Compound & Case & Method & Lattice constant a [Å] & Lattice constant b [Å] & Mean distance to the nearest neighbour [Å] & Height between the outermost atoms [Å] & Shortest distance from N to its first shell of neighbours [Å] & Longest distance from N to its first shell of neighbours [Å] \\
\hline
Sn₂NBr & free-standing 2D crystal, uniaxial strain of +0.8% in the sheet plane, transverse to the shortest primitive vector & PBE & 3.675 & 4.780 & 2.386 & 8.616 & 2.226 & 2.291 \\